Calculated properties

Task: estimate the HSE06-D3(BJ)//r2SCAN+rVV10 result for a neutral Be atom on Ga's site in clean GaAs(110) surface (1.35 nm² cell) (remark: r2SCAN+rVV10 missed its lab check; its electronic state is in doubt).
Answer: ΔE_seg from layer 6 to the surface layer, negative when the atom prefers the surface layer 0.01 eV, subsurface segregation energy from layer 6 to layer 2, negative if favored 0.10 eV, subsurface segregation energy from layer 6 to layer 3, negative if favored -0.02 eV and ΔE_seg (L6 → L4), <0 favourable -0.02 eV

Q: What does RPBE//r2SCAN+rVV10 give for a neutral Si atom on Sb's site in clean AlSb(110) surface (1.61 nm² cell) (remark: r2SCAN+rVV10 missed its lab check)?
A: The ΔE_seg from layer 6 to the surface layer, negative when the atom prefers the surface layer is 0.32 eV, the subsurface segregation energy from layer 6 to layer 2, negative if favored is 0.02 eV, the subsurface segregation energy from layer 6 to layer 3, negative if favored is 0.08 eV and the ΔE_seg (L6 → L4), <0 favourable is 0.00 eV.

Task: estimate the rev-vdW-DF2//r2SCAN+rVV10 result for a neutral Si atom on Ga's site in clean GaAs(110) surface under −3.0% in-plane strain (1.27 nm² cell) (remark: r2SCAN+rVV10 missed its lab check).
Answer: ΔE_seg from layer 6 to the surface layer, negative when the atom prefers the surface layer -0.36 eV, subsurface segregation energy from layer 6 to layer 2, negative if favored -0.14 eV, subsurface segregation energy from layer 6 to layer 3, negative if favored -0.17 eV and ΔE_seg (L6 → L4), <0 favourable 0.05 eV

Task: estimate the r2SCAN+rVV10 result for a neutral Ga atom on Si's site in H-passivated Si(110) (1.25 nm² cell) (remark: this method missed its lab check).
Answer: segregation energy from the sixth atomic layer to the top atomic layer (negative if favourable) 0.41 eV, segregation energy from the sixth atomic layer to the second atomic layer (negative if favourable) 0.08 eV, segregation energy from the sixth atomic layer to the third atomic layer (negative if favourable) 0.03 eV, segregation energy from the sixth atomic layer to the fourth atomic layer (negative if favourable) 0.00 eV and segregation energy from the sixth atomic layer to the top atomic layer, with that site's H gone to the gas as ½ H2 (negative if favourable) -0.13 eV